At the r2SCAN with HSE06 band edges level, a Ti_Mg center in BaMg₃TiN₄ in Cm (Wyckoff position 2a (0.65, 0, 0.83)) shows a PL band width W(300 K) for hole capture by the +1 state of 0.42 eV. According to r2SCAN+rVV10 with HSE06 band edges, a V_Sc center in Sc₃GaTe₆ in Cmc2₁ (on the 8b lattice site at 0.18, 0.4, 0.11) has a PL band width W(300 K) for hole capture by the -2 state of 0.24 eV. At the r2SCAN with HSE06 band edges level, a Si_Ge center in α-PbO2-type GeO₂ in Pbcn shows an emission FWHM at room temperature for electron capture in charge state +1 of 0.72 eV. According to r2SCAN with HSE06 band edges, a Si_P center in β-ZnP₂ (Wyckoff position 4e at (0.08, 0.74, 0.89)) has a PL band width W(300 K) for hole capture by the -1 state of 0.21 eV. At the r2SCAN with HSE06 band edges level, interstitial Ag in Ag3Cu3P2S8 in P1 (remark: further charges may be stable) shows a PL band width W(300 K) for hole capture by the -1 state of 0.32 eV. According to r2SCAN with HSE06 band edges, a Eu_La center in LaTaO₄ in Cmc2₁ (remark: The perfect crystal gains by a distortion that a defect or a carrier set off in another calculation, so it is probably unstable at 0 K, and these numbers are for the undistorted form) has a PL band width W(300 K) for hole capture by the -1 state of 0.51 eV. At the r2SCAN with HSE06 band edges level, an O_P center in zinc-blende GaP shows a PL band width W(300 K) for hole capture by the 0 state of 0.22 eV. At the r2SCAN with HSE06 band edges level, a La_Sr center in SrMgB₂O₅ in P2₁/c shows a PL band width W(300 K) for hole capture by the -1 state of 1.10 eV. At the r2SCAN with HSE06 band edges level, an Al_Sn center in TiSn₇O₁₆ in Immm (lattice site 4i, frac. coords [0, 0, 0.25]) shows an emission FWHM at room temperature for electron capture in charge state 0 of 0.64 eV. At the r2SCAN with HSE06 band edges level, a Zr_La center in langasite-type La₃Ga₅SnO₁₄ (remark: By its imaginary polar vibration the perfect crystal would distort at 0 K, and these numbers are for the undistorted form) shows an emission FWHM at room temperature for electron capture in charge state +2 of 0.76 eV. At the r2SCAN+rVV10 with HSE06 band edges level, an Al_Ge center in orthorhombic GeS₂ (Wyckoff position 8a (0, 0, 0)) shows an emission FWHM at room temperature for electron capture in charge state 0 of 0.49 eV. At the r2SCAN with HSE06 band edges level, a Si_Zn center in Cu₂ZnSiS₄ in Pc (remark: further charges may be stable) shows an emission FWHM at room temperature for electron capture in charge state +2 of 0.46 eV.